vdW-DF3-opt2 run on SrPdAu4 [P-6m2], neutral Au vacancy (6-fold site), 36-atom cell, from the pure elements (remark: doubtful: it includes the strain energy of another functional's geometry) finished: formation enthalpy = 0.76 eV
r²SCAN run on Au2CuSn4 [C2/m], (001) surface, 17.6 Å film finished: surface energy per unit area = 0.57 J/m^2
r²SCAN run on Mg2Zn2SiGeO8 [#8] finished: Si–neighbour distance averaged over the 4 closest atoms = 1.647 Å, Ge–neighbour distance averaged over the 4 closest atoms = 1.782 Å
GGA-PBEsol run on Ta3GeSi5, slab model of the (001) surface, about 13 Å thick ({0001} on the underlying hexagonal axes), with Pt for the outermost Si finished: theoretical energy gap = 0.00 eV